1. GaCoMn2 (space group #216), +0.8% biaxial strain in the (111) plane: LAK density of states within about 0.2 eV of the Fermi energy 0.532 states/eV per atom, ⟨v_F⟩ 3.810 10⁵ m/s, degree of spin polarisation around E_F -27.04 %, highest spin moment of any atom 3.660 μ_B
2. NbW2Ta2 (space group #107): r²SCAN+rVV10 density of states within about 0.2 eV of the Fermi energy 0.849 states/eV per atom
3. Zr3MgC (space group #221): WC density of states within about 0.2 eV of the Fermi energy 0.553 states/eV per atom
4. ordered Ga0.5Al0.5As (space group #166): DFT (LDA) density of states within about 0.2 eV of the Fermi energy 0.488 states/eV per atom, ⟨v_F⟩ 7.551 10⁵ m/s